Calculated properties

crystal, symmetry, functional, remark, energy of mixing from Co6HfGe4 and Pd6HfGe4 in the P-6m2 structure [meV/atom]
Co5PdHfGe4, Amm2, WC, doubtful: it includes the strain energy of another functional's geometry, 27.87